DFT results

Within HSE06 hybrid DFT, a (1 0 0) slab of TiGeO₄ (Cmmm) (film 9.6 angstroms in thickness) is found to have a calculated bandgap energy of 2.67 eV.
A (1 1 0) slab of L10 PdAu (P4/mmm) (film 12.0 angstroms in thickness) was studied in r2SCAN meta-GGA, where its work function Φ equals 5.30 eV.
Within DFT (PBE), Hf2ZrC3 (P-3m1) is found to have a V/N of 12.7 A^3/atom.
In the lab, WTe2 (Pmn21) shows a formation enthalpy of -38 kJ/mol (single crystal, 298.15 K, fluorine combustion calorimetry). Within MACE-MPA-0 (machine-learned potential), WTe2 (Pmn21) (remark: doubtful: it includes the strain energy of another functional's geometry) is found to have an enthalpy of formation of -0.12 eV per atom.
Within DFT (PBEsol), a (112̄0) slab of ScInN₂ (R3̄m) (film 8.1 angstroms in thickness) is found to have a CBM depth below vacuum of 3.96 eV.
Within DFT (PBEsol), Ti₄V₃MoN₄ (Pmm2) is found to have a density of electronic states g(E) within roughly 0.4 eV on either side of the Fermi level of 0.683 states/eV per atom.
La₃ScGe₃ (P6̄m2) was studied in PET-OMAD-S (machine-learned potential) (remark: doubtful: it relaxed to a cell whose proportions differ from the given one's by over 8%; without LO-TO splitting), where its highest phonon wavenumber at q = 0 (without LO–TO splitting) equals 213 cm⁻¹.
In the lab, TiO2 (rutile, P42/mnm) shows an electron affinity of 4 eV. Within DFT-LDA, a (1 0 0) slab of rutile TiO₂ (film 6.9 angstroms in thickness) is found to have a CBM depth below vacuum of 6.04 eV.
CaZn₃F₈ (Pm3̄m) was studied in DFT (PBEsol), where its electron effective mass m* equals 0.43 m_0.
Al3GaH12 (R-3m) was studied in r2SCAN meta-GGA, where its V/N equals 11.7 A^3/atom.
Within revPBE, a (112̄0) slab of SrPtAs (P6₃/mmc) (film 8.6 angstroms in thickness) is found to have a density of electronic states g(E) within roughly 0.4 eV on either side of the Fermi level of 0.676 states/eV per atom.
A (112̄0) slab of InAl₂P₃ (P3m1) (film 7.9 angstroms in thickness) was studied in PBE+D3(BJ) (remark: doubtful: it includes the strain energy of another functional's geometry), where its surface formation energy equals 0.96 J m-2.
The (11-20) surface of MgCdZnO3 (P3m1) (6.7 Å film) was studied in DFT (PBE), where its CBM depth below vacuum equals 4.23 eV.
Within r2SCAN meta-GGA, InGaS₃ (R3c) is found to have a G_Hill of 26.21 GPa, a Hill Young's modulus E_H of 71.43 GPa, a second-order elastic constant C11 of 142.3 GPa, a second-order elastic constant C12 of 83.01 GPa, a second-order elastic constant C13 of 50.44 GPa and a second-order elastic constant C33 of 133.3 GPa.
A (1 1 0) slab of Pb₅Se₄Te (C2/m) (film 8.2 angstroms in thickness) was studied in r2SCAN meta-GGA (remark: doubtful: it includes the strain energy of another functional's geometry), where its surface formation energy equals 0.40 J m-2.
MgCdTi₂O₆ (R3) was studied in MACE-MPA-0 (machine-learned potential), where its G_Hill equals 57.13 GPa, its Hill Young's modulus E_H equals 151.1 GPa, its highest Γ-point phonon frequency of the simulation cell equals 780.3 cm⁻¹, its energy of mixing ΔE_mix (reference states: CdTiO₃ and MgTiO₃, both in space group R3c) equals 7.896 meV atom⁻¹, its Voigt-Reuss-Hill Poisson ratio ν_VRH equals 0.323 and its longitudinal sound speed in the polycrystalline material equals 6.710 km/s.